| Compound | Space group | Case | Theory | Remark | Result |
|---|---|---|---|---|---|
| W3MoCrN5 | P3m1 | Ta(W) defect (site 2 of 3), 1 in 12 | DFT-HSE06 | doubtful: the cell isn't fully relaxed | ΔE_sub -2.9 eV |
| AgIn5Te8 | P-42m | I(Te) defect (next to 1 Ag and 2 In), 1 in 16 | r2SCAN+SOC | doubtful: it includes the strain energy of another functional's geometry | ΔE_sub 0.3 eV |
| wurtsalt ZnZrN2(11-20) | - | 4.9 Å film | HISS | - | electron affinity (EA) 1.7 eV |
| Y5AgZn2 | Fmmm | neutral Y vacancy (15-fold site), 32-atom cell, from the pure elements | BEEF-vdW | doubtful: it includes the strain energy of another functional's geometry | E_form 2.0 eV |
| double perovskite Ca2AlTaO6(010) | - | 8.1 Å film | rev-vdW-DF2 | doubtful: it includes the strain energy of another functional's geometry | surface energy σ 1.7 J m-2 |
| YAlCO(11-20) | P63mc | 8.6 Å film | BEEF-vdW | - | ionization energy 3.7 eV |
| Sr3Au4Cu2 | C2/m | Zn substituting for Cu, 1 in 6 | DFT-r2SCAN | - | lattice parameter a 11.38 angstrom; lattice parameter b 4.541 angstrom; lattice parameter c 8.924 angstrom; average nearest-neighbor distance at the 3-coordinate dopant site 2.553 angstrom; volume change per atom 0.439 % |
| gadolinium nickelate | R-3c | - | DFT-PBEsol | - | lattice parameter a 5.376 angstrom; lattice parameter c 12.41 angstrom |
| Pd3NiGe4 | Pm | Sn(Ge) defect (next to 2 Ge, 2 Ni and 4 Pd), 1 in 16 | AM05 | - | average DOS within approximately ±0.4 eV of the Fermi level 0.307 states/eV per atom |
| SnSi7Ge8 | P-4m2 | B substituting for Si (site 3 of 4), 1 in 14 | DFT (LDA) | - | computed gap between the highest occupied and lowest unoccupied levels 0.000 eV |
| MgHfAs2 | - | (11-20) film, about 8 Å thick (on the ordered crystal's own axes), with Bi for the outermost As | TASK | - | average DOS within approximately ±0.2 eV of the Fermi level 0.270 states/eV per atom |
| Ca2Cu2PAs | P-6m2 | - | N12-SX | - | computed minimum direct energy gap 1.237 eV |
| layered perovskite dipotassium tetrafluorozincate | - | S(F) defect (6-fold site), 1 in 20 | DFT-r2SCAN | - | total magnetization of the cell 1 Bohr magnetons; maximum local spin moment 0.601 Bohr magnetons |
| Ca3LaY3Te8 | R-3m | neutral Te-on-Ca antisite, 30-atom cell | HSE12 | doubtful: the cell, or its vacuum, may be too small for this result | average DOS within approximately ±0.4 eV of the Fermi level 0.200 states/eV per atom |
| Pd12In3Sb | P4/mmm | Vac(Pd)^{0} defect (site 5 of 5), 32-atom cell | DFT-PBEsol | - | average DOS within approximately ±0.4 eV of the Fermi level 0.618 states/eV per atom |
| Fe3Pt2 | I4/mmm | (001) surface, 9.2 Å film | TM | - | WF 4.5 eV |
| SbTeBr | P3m1 | sheet, 3 layers | DFT (LDA) | doubtful | ionization energy 6.2 eV |
| Nb5Cr(010) | Cmmm | 20.0 Å film | r2SCAN+rVV10 | doubtful: it includes the strain energy of another functional's geometry | surface energy σ 2.4 J m-2 |
| MgNb2Rh3 | P4/mmm | - | DFT-PBEsol | - | E_form -0.4 eV/atom |
| HfTiSb | P4/nmm | - | DFT-HSE06 | - | average DOS within approximately ±0.4 eV of the Fermi level 0.461 states/eV per atom |
| Sr3SeF3 | R-3 | Vac(F)^{0} defect, 28-atom cell, from the pure elements | SevenNet-0 (machine-learned potential) | - | E_form 6.6 eV |
| Sc2AgGa2(100) | P4/mbm | 6.7 Å film | DFT-r2SCAN | - | WF 3.6 eV |
| La3NTeSe(010) | P21/m | 4.2 Å film | DFT-PBEsol | - | average DOS within approximately ±0.2 eV of the Fermi level 0.864 states/eV per atom |
| TaNbWMo(110) | F-43m | 6.8 Å film | DFT-PBEsol | - | WF 4.8 eV |